{"compound": "alpha-quartz silicon(IV) oxide", "system": "Se substitutional on O, charge +1, spin 1/2, about C1 symmetry, nucleus: Se with 2 Si at 2.28 to 2.30 Å, part of the defect and with the most spin", "method": "DD-PBE0 on HSE06 geometries", "remark": "the isotropic part lacks core polarization", "⁷⁷Se isotropic hyperfine constant a_iso [MHz]": 10.4, "axial part b of the ⁷⁷Se hyperfine interaction (A∥ = a_iso + 2b) [MHz]": 446}